Simulation summary

PBE gives a sheet of Mo2SeTe3 (-1% uniaxial strain along a shortest lattice vector) (remark: doubtful) an ionization potential of 5.09 eV.
rSCAN gives a two-dimensional (2D) nanosheet of SnO (tin monoxide) an ionization potential of 5.84 eV.
rVV10 predicts that a two-dimensional (2D) nanosheet of HfSnS4 has an ionization potential of 6.71 eV.
HSE06 predicts that a two-dimensional (2D) nanosheet of ScSbSeTe2 (remark: doubtful) has an ionization potential of 5.36 eV.